{"formula": "ZrRh₂Cu", "sg": "Fm-3m", "xc": "HSE", "density of states within about 0.4 eV of the Fermi energy [states/eV per atom]": 0.449}
{"formula": "MgSc₄PtCu₂", "sg": "R-3m", "case": "neutral Sc monovacancy (V_{Sc}) (8-fold site), simulation box of 32 atoms", "xc": "r²SCAN", "density of states within about 0.4 eV of the Fermi energy [states/eV per atom]": 0.735}
{"formula": "Ta₆SnAu", "sg": "Pm-3", "xc": "GGA-PBEsol", "density of states within about 0.4 eV of the Fermi energy [states/eV per atom]": 1.180, "enthalpy of mixing ΔH_mix from the Pm-3n end members Ta₃Sn and Ta₃Au [meV per atom]": 30.78}
{"formula": "1T-TaS₂", "sg": "P-3m1", "case": "I dopant on a S site (I_{S}), 25% I-doped", "xc": "LDA (VWN)", "density of states within about 0.4 eV of the Fermi energy [states/eV per atom]": 0.544}
{"formula": "γ-Nb₄N₃", "sg": "I4/mmm", "xc": "rev-vdW-DF2", "density of states within about 0.4 eV of the Fermi energy [states/eV per atom]": 0.415}
{"formula": "Cs2PdCuCl6", "sg": "I4/mmm", "case": "Br substituting for Cl (next to 1 Cu), 1 in 24", "xc": "DFT-LDA", "density of states within about 0.4 eV of the Fermi energy [states/eV per atom]": 0.362}
{"formula": "Mg₄Ag₃Ga", "sg": "P4/mmm", "case": "In dopant on a Mg site (In_{Mg}) (8-fold site), on 1 of 16 sublattice sites", "xc": "GGA-PBEsol", "remark": "doubtful", "density of states within about 0.4 eV of the Fermi energy [states/eV per atom]": 0.324}
{"formula": "MoNi₂", "sg": "P6/mmm", "xc": "v2-sregTM", "density of states within about 0.4 eV of the Fermi energy [states/eV per atom]": 1.090}
{"formula": "Mn₆CN₂", "sg": "P-31m", "case": "neutral native N interstitial (Nᵢ), simulation box of 27 atoms", "xc": "WC", "density of states within about 0.4 eV of the Fermi energy [states/eV per atom]": 0.718, "spin polarization near the Fermi level [%]": 1.85, "net μ_spin per cell [μB]": 36.12, "maximum spin magnetic moment on a single atom [μB]": 2.202}
{"formula": "SrAuSbSe₃", "sg": "P2₁/m", "xc": "HSEsol", "density of states within about 0.4 eV of the Fermi energy [states/eV per atom]": 0.068}
{"formula": "Mn4AuC2As", "sg": "P-6m2", "xc": "HSE", "density of states within about 0.4 eV of the Fermi energy [states/eV per atom]": 0.353, "spin polarization near the Fermi level [%]": -15.95, "maximum spin magnetic moment on a single atom [μB]": 3.174}
{"formula": "Nb₆RuAu", "sg": "Pm-3", "xc": "DFT-LDA", "density of states within about 0.4 eV of the Fermi energy [states/eV per atom]": 0.848}
{"formula": "CaMg₈Cu₄", "sg": "C2/m", "case": "neutral H at an interstitial site (Hᵢ), simulation box of 26 atoms", "xc": "TM", "density of states within about 0.4 eV of the Fermi energy [states/eV per atom]": 0.410}
{"formula": "Ru2NiCuAl4", "sg": "Cm", "xc": "r²SCAN", "density of states within about 0.4 eV of the Fermi energy [states/eV per atom]": 0.324}
{"formula": "Y₈SnSb₃Te₄", "sg": "R-3m", "case": "Lu dopant on an Y site (Lu_{Y}) (next to 2 Sb, 1 Sn and 3 Te), 12.5% Lu-doped", "xc": "TM", "density of states within about 0.4 eV of the Fermi energy [states/eV per atom]": 0.355}
{"formula": "Sn₃Si₅C₃Ge₅", "sg": "Pm", "case": "P dopant on a Ge site (P_{Ge}) (site 1 of 5), on 1 of 10 sublattice sites", "xc": "HISS", "density of states within about 0.4 eV of the Fermi energy [states/eV per atom]": 0.111}